First-principles data

Compound & Symmetry & System & Method & Result \\
\hline
CoNiF4 & Cmmm & (010) surface, 13.3 Å film & PBE & mean distance to the nearest neighbour 2.013 Å; distance between the film's outermost nuclei 12.69 Å; shortest distance between two atoms 1.974 Å \\
(001)-oriented C54-titanium disilicide surface & - & film thickness 10.6 Å & PBEsol & mean distance to the nearest neighbour 2.513 Å; distance between the film's outermost nuclei 8.529 Å; shortest distance between two atoms 2.490 Å \\
beta-HgS & F-43m & (110) surface, 6.2 Å film & PBEsol & mean distance to the nearest neighbour 2.490 Å; distance between the film's outermost nuclei 4.458 Å; shortest distance between two atoms 2.463 Å \\
Fe3Si & Fm-3m & (110) surface, 7.8 Å film & PBEsol & mean distance to the nearest neighbour 2.393 Å; distance between the film's outermost nuclei 5.999 Å; shortest distance between two atoms 2.381 Å \\
CrMnP2S6 & C2 & sheet, 2 layers & rev-vdW-DF2 & mean distance to the nearest neighbour 2.149 Å; height between the outermost atoms 9.380 Å; mean spacing of the layers 6.281 Å \\
(100)-oriented Cl1 N1 Zn2 surface & Pna2$_{1}$, #33 & film thickness 9.1 Å & PBEsol & mean distance to the nearest neighbour 1.957 Å; distance between the film's outermost nuclei 7.383 Å; shortest distance between two atoms 1.804 Å \\
(110)-oriented Ge1 Pb1 surface & F$\bar{4}$3m, #216 & film thickness 4.6 Å & PBE & mean distance to the nearest neighbour 2.773 Å; distance between the film's outermost nuclei 2.949 Å; shortest distance between two atoms 2.773 Å \\
NiSb2 & Pnnm & (001) surface, 11.7 Å film & PBE & mean distance to the nearest neighbour 2.508 Å; distance between the film's outermost nuclei 9.638 Å; shortest distance between two atoms 2.456 Å \\
TiCoSi & Pnma & (100) surface, 6.1 Å film & PBEsol & mean distance to the nearest neighbour 2.284 Å; distance between the film's outermost nuclei 5.767 Å; shortest distance between two atoms 2.175 Å \\
MgPbCSe & R3m & (11-20) surface, 3.9 Å film & PBEsol & mean distance to the nearest neighbour 2.222 Å; distance between the film's outermost nuclei 2.177 Å; shortest distance between two atoms 2.059 Å \\
(010)-oriented ordered NbAs$_{0.5}$P$_{0.5}$ surface & Imm2, #44 & film thickness 5.1 Å & PBEsol & mean distance to the nearest neighbour 2.498 Å; distance between the film's outermost nuclei 3.405 Å; shortest distance between two atoms 2.444 Å \\
SrPbF4 & R-3m & (11-20) surface, 4.2 Å film & PBE & mean distance to the nearest neighbour 2.347 Å; distance between the film's outermost nuclei 2.274 Å; shortest distance between two atoms 2.297 Å \\
(110)-oriented Cu2 N2 Sr1 surface & P2/m, #10 & film thickness 12.5 Å & PBEsol & mean distance to the nearest neighbour 1.978 Å; distance between the film's outermost nuclei 10.80 Å; shortest distance between two atoms 1.791 Å \\
(0001)-oriented Ag3 Au1 S2 surface & R32, #155 & film thickness 11.0 Å & LDA & mean distance to the nearest neighbour 2.297 Å; distance between the film's outermost nuclei 10.20 Å; shortest distance between two atoms 2.226 Å \\
La3Sc & Imm2 & (100) surface, 7.2 Å film & PBEsol & mean distance to the nearest neighbour 3.339 Å; distance between the film's outermost nuclei 5.525 Å; shortest distance between two atoms 3.240 Å \\
(11$\bar{2}$0)-oriented Se1 Sn1 Te1 Zn1 surface & R3m, #160 & film thickness 6.1 Å & PBEsol & mean distance to the nearest neighbour 2.589 Å; distance between the film's outermost nuclei 4.307 Å; shortest distance between two atoms 2.361 Å \\